[r2SCAN+rVV10] free-standing (110) film of 5 cation layers cut from zinc blende (F-43m) AlN, indexed on a 4.4 × 4.4 × 4.4 Å cell, bare (remark: not checked against measurements): average bond length of 3-fold coordinated surface N = 1.81 Å, average q_Bader of surface N bound to 3 cations = -2.34 e
[r2SCAN+rVV10] a free-standing (10-10) film of 2 cation layers cut from wurtzite (P63mc) GaN, bare (remark: not checked against measurements; the film left that phase as it relaxed, and what it became depends on the search): average bond length of 3-fold coordinated surface N = 1.84 Å, average q_Bader of surface N bound to 3 cations = -1.57 e, average bond length of 4-fold coordinated surface N = 1.94 Å, average q_Bader of surface N bound to 4 cations = -1.62 e